First-principles data

compound & symmetry & system & theory & ordering energy by a learned potential's cluster expansion [meV per atom] \\
\hline
ZrTi3Ni12 & P-3m1 & pair: Ti Zr & PET-OMATPES, in a cluster expansion on structures that the potential relaxed and DFT didn't & -2 \\
Mn$_{2}$Rh$_{3}$Ge & P$\bar{3}$m1 & pair: Ge Mn & PET-OMATPES, in a cluster expansion on structures that the potential relaxed and DFT didn't & 21 \\